DFT results

cubic Ca3Ir4Sn4 (space group I-43m) by r2SCAN → minimum Ir–Sn interatomic distance 2.52 Å, minimum Ca–Sn interatomic distance 3.29 Å